DFT results

formula; space group; system; theory; remark; result
InAl2P2As(010) slab; Cm; d_slab = 6.0 Å; HSEsol; -; electron affinity (EA) 4.77 eV
Pb5STeSe3; Imm2; -; HSE12; doubtful: it includes the strain energy of another functional's geometry; enthalpy of mixing ΔH_mix from the Immm end members Pb5SSe4 and Pb5STe4 13.21 meV per atom
Sn5Ge8C; Cm; neutral Ge antisite on the Sn site (site 1 of 5), calculated in a cell of 42 atoms; r2SCAN0; -; "calculated largest energy gap near the Fermi level 0.434 eV; calculated HOMO-LUMO gap 0.434 eV"
ScTi15In4C8P4; P3m1; -; PBEsol; -; near-Fermi-level density of states (DOS, window half-width ≈ 0.4 eV) 0.517 states/eV per atom